DFT results

According to DFT (LDA), rhombohedral GaAlO₃ (R3m, rhombohedral) (biaxially strained by +0.5% in the (0001) plane) (remark: doubtful: it relaxed to a cell whose proportions differ from the given one's by over 8%) has an electron band mass of 0.31 m0. At the RPBE level, Al3P2Sb (I-4m2) (+1.6% biaxial strain in the (001) plane, other dimensions held) shows an electron band mass of 0.37 m0. According to DFT (LDA), rhombohedral KO₃Br (R3m, rhombohedral) (biaxially strained by +1.2% in the (0001) plane) has an electron band mass of 0.54 m0. At the rSCAN level, tetragonal AlB₂N₂P (I4̄m2, tetragonal) shows an electron band mass of 0.36 m0. At the DFT-PBEsol level, tetragonal ordered In₀.₅Al₀.₅P (P4̄m2, tetragonal) shows an electron band mass of 0.33 m0. According to DFT-PBE, trigonal MgBeSe₂ (P3m1, trigonal) has an electron band mass of 0.20 m0. At the DFT-PBEsol level, CaAlSiH (P3m1) (on the lattice of SrAlSiH) (remark: doubtful: the gap is so narrow that the bands may be inverted) shows an electron band mass of 0.24 m0. At the LAK level, alpha-B₆O (biaxially strained by -3% in the (0001) plane) shows an electron band mass of 0.32 m0. According to BLYP, tetragonal BPSe₄ (I4̄, tetragonal) has an electron band mass of 1.06 m0. At the DFT-PBEsol level, rhombohedral LiYS₂ (R3̄m, rhombohedral) shows an electron band mass of 0.43 m0. At the DFT (LDA) level, NaCl-type SrSe shows an electron band mass of 0.35 m0. According to DFT-PBEsol, rock-salt BaTe (uniaxial [110] strain of +1.5%) (remark: doubtful) has an electron band mass of 0.35 m0. At the PBE+D3(BJ) level, sinoite (Si₂N₂O) (at a pressure of 4 GPa) shows an electron band mass of 0.56 m0. At the revPBE level, rock-salt BaS (Fm-3m) (+1.5% biaxial strain in the (111) plane, other dimensions held) shows an electron band mass of 0.47 m0. According to DFT-PBEsol, TiSi2C3 (I-4m2) (+3% biaxial strain in the (001) plane, other dimensions held) (remark: doubtful) has an electron band mass of 0.31 m0. According to PW91, rock-salt SrS has an electron band mass of 0.40 m0. At the DFT (LDA) level, tetragonal YGaN₂ (I4̄2d, tetragonal) shows an electron band mass of 0.55 m0. According to WC, tetragonal ordered CdS₀.₅Se₀.₅ (P4̄m2, tetragonal) (uniaxial [001] strain of -1%) has an electron band mass of 0.07 m0. At the MS2 level, CdBeSSe (R3m) shows an electron band mass of 0.21 m0. According to BLYP, trigonal CaZn₂P₂ (P3̄m1, trigonal) has an electron band mass of 0.21 m0. According to DFT-PBE, 3R-CuInO₂ (remark: doubtful: the gap is so narrow that the bands may be inverted) has an electron band mass of 0.48 m0. At the DFT (LDA) level, orthorhombic In₂AlN₃ (Imm2, orthorhombic) (at the lattice parameters of Ga₂AlN₃) shows an electron band mass of 0.21 m0. At the DFT-PBE level, zinc-blende SiGe (F-43m) (-1.5% biaxial strain in the (001) plane, other dimensions held) shows an electron band mass of 0.27 m0. According to PBE+D3, normal spinel Mg2SnO4 (Fd-3m) has an electron band mass of 0.27 m0. According to PBEsol+D3, zinc-blende ZnS (F-43m) (at 6 GPa) has an electron band mass of 0.18 m0. Measurements on ZnS (zincblende, F-43m) at ambient pressure find an electron mass of 0.3 m_e (298 K). At the mBJ level, cubic perovskite KMgH₃ ([111] axis strained by -2.25%, remaining dimensions unchanged) shows an electron band mass of 0.45 m0. According to revPBE+D3(BJ), cubic ZnO (F4̄3m, cubic) (at a pressure of 9 GPa) has an electron band mass of 0.16 m0. As measured, ZnO (phase not stated) at ambient pressure has an electron mass of 0.24 m_e (single crystal, bare mass, above LO phonon frequency, Faraday effect). At the PBE+D3 level, cubic ordered K₀.₇₅Li₀.₂₅Br (Pm3̄m, cubic) shows an electron band mass of 0.45 m0. According to PBE+D2, 3C-SiC (F4̄3m, cubic) (sheared by +1.8% between the [001] and [110] axes) (remark: doubtful) has an electron band mass of 0.29 m0. When unstrained SiC (zincblende, F-43m) is measured, the electron mass is 0.31 m_e. At the WC level, trigonal CaAl₂C₂ (P3̄m1, trigonal) shows an electron band mass of 0.38 m0. At the DFT-PBEsol level, trigonal GaB₂N₂P (P3m1, trigonal) shows an electron band mass of 0.40 m0. At the WC level, trigonal ordered In₀.₅Al₀.₅Sb (P3m1, trigonal) shows an electron band mass of 0.04 m0.